Simulation summary

PET-OMAD-S (machine-learned potential) run on SeSnTe3Zn3 [P4/mmm] finished: heat of formation = -0.19 eV per atom